1. W2TaN3 (space group P4/mmm): DFT-PBEsol calculated band gap 0.00 eV
2. GaIrMg (space group I4mm), (001)-plane biaxial strain: -1%: hybrid DFT (HSE06) calculated band gap 0.00 eV
3. VPd2Cu (space group I4/mmm): hybrid DFT (HSE06) calculated band gap 0.00 eV
4. TaGe2 (space group P4/nmm): hybrid DFT (HSE06) calculated band gap 0.00 eV; vs experimental value: TaGe2 (phase not stated): band gap 0 eV (metallic, no gap)